| formula | symmetry | case | functional | remark | result | experimental value |
|---|---|---|---|---|---|---|
| thenardite-type cadmium orthosilicate | - | neutral Si vacancy (V_Si), calculated in a cell of 28 atoms | r²SCAN+D4 | - | calculated largest spacing between adjacent energy levels near the Fermi level 0.470 eV; calculated occupied-unoccupied gap 0.355 eV | - |
| MgY2GeO6 | #148 | neutral Ge vacancy (V_Ge), calculated in a cell of 40 atoms | r²SCAN+rVV10 | - | calculated largest spacing between adjacent energy levels near the Fermi level 4.768 eV; calculated occupied-unoccupied gap 0.000 eV | - |
| y-YDS | - | - | RS-DDH | - | calculated largest spacing between adjacent energy levels near the Fermi level 8.481 eV; calculated occupied-unoccupied gap 8.481 eV | - |
| scandium sesquisulfide (Sc2S3) | - | free-standing 2D crystal | HSE06 | - | calculated largest spacing between adjacent energy levels near the Fermi level 3.026 eV; calculated occupied-unoccupied gap 3.026 eV | - |
| tungstic oxide (WO3) | #19 | substitutional S impurity at the O site (S_O) (site 3 of 3), on 1 of 24 sublattice sites | r²SCAN | - | calculated largest spacing between adjacent energy levels near the Fermi level 1.164 eV; calculated occupied-unoccupied gap 1.164 eV | undoped WO3 (phase not stated): band gap = 2.8 eV (indirect, approximate) |
| germanium(IV) sulfide (GeS2) | #43 | substitutional Sn impurity at the Ge site (Sn_Ge) (site 1 of 2), on 1 of 12 sublattice sites | ωB97X | - | calculated largest spacing between adjacent energy levels near the Fermi level 8.594 eV; calculated occupied-unoccupied gap 8.594 eV | undoped GeS2 (phase not stated): band gap = 3.4 eV |
| zirconium trisulphide (ZrS3) | - | free-standing 2D crystal | HSE06 | - | calculated largest spacing between adjacent energy levels near the Fermi level 2.055 eV; calculated occupied-unoccupied gap 2.055 eV | - |
| Ba3W2O9 | #166 | substitutional Sr impurity at the Ba site (Sr_Ba) (site 1 of 2), on 1 of 12 sublattice sites | DD-r²SCANH | - | calculated largest spacing between adjacent energy levels near the Fermi level 5.032 eV; calculated occupied-unoccupied gap 5.032 eV | - |
| In3Ga3Al2P8 | Pmm2 | - | PBEsol | - | calculated largest spacing between adjacent energy levels near the Fermi level 1.267 eV; calculated occupied-unoccupied gap 1.267 eV | - |
| Ba4GeBr4 | #12 | neutral Ba vacancy (V_Ba) (next to 5 Br and 1 Ge), calculated in a cell of 27 atoms | r²SCAN | doubtful: the moment doesn't fit the electron count, so bands are partly filled on this k-mesh | calculated largest spacing between adjacent energy levels near the Fermi level 0.442 eV; calculated occupied-unoccupied gap 0.000 eV | - |
| SrAs | #187 | substitutional Pb impurity at the As site (Pb_As), 4.17% Pb doping | HSE06 | - | calculated largest spacing between adjacent energy levels near the Fermi level 0.241 eV; calculated occupied-unoccupied gap 0.000 eV | - |
| HfZrSe3Te | #6 | neutral Se antisite on the Te site (Se_Te) (next to 1 Hf and 2 Zr), calculated in a cell of 24 atoms | N12-SX | - | calculated largest spacing between adjacent energy levels near the Fermi level 0.354 eV; calculated occupied-unoccupied gap 0.354 eV | - |
| SbAsS3 | #62 | - | HSE06+D3(BJ) | - | calculated largest spacing between adjacent energy levels near the Fermi level 1.659 eV; calculated occupied-unoccupied gap 1.659 eV | SbAsS3 (amorphous): optical gap = 1.87 eV (film, 298 K, indirect allowed Tauc fit, after 532 nm laser illumination, optical transmission) |
| Li7TaO6 | #146 | substitutional Co impurity at the Li site (Co_Li) (site 1 of 3), on 1 of 14 sublattice sites | LDA+U | doubtful | calculated largest spacing between adjacent energy levels near the Fermi level 2.012 eV | - |
| ScIn2AlN4 | #160 | substitutional Pb impurity at the Al site (Pb_Al), on 1 of 4 sublattice sites | BEEF-vdW | - | calculated largest spacing between adjacent energy levels near the Fermi level 0.662 eV; calculated occupied-unoccupied gap 0.000 eV | - |
| Hf3S2Se2Te2 | #5 | neutral S antisite on the Te site (S_Te), calculated in a cell of 27 atoms | HSE06+D3(BJ) | - | calculated largest spacing between adjacent energy levels near the Fermi level 1.020 eV; calculated occupied-unoccupied gap 1.020 eV | - |